{"formula": "gas-phase reaction IrH(CO)4 + N2H4 → Ir(NH2NH)(CO)4 + H2", "xc": "ωB97M-V//ωB97X-D3(BJ)", "remark": "this method missed its lab check on transition metals' reaction enthalpies; a species has a lower, rearranged form", "enthalpy change of the reaction at 298 K [kJ/mol]": 104.5, "Gibbs free energy of reaction at 100 °C and 1 bar [kJ/mol]": 117.9, "Gibbs free energy of reaction at 200 °C and 1 bar [kJ/mol]": 121.3, "Gibbs free energy of reaction at 300 °C and 1 bar [kJ/mol]": 124.4, "Gibbs free energy of reaction at 400 °C and 1 bar [kJ/mol]": 127.2}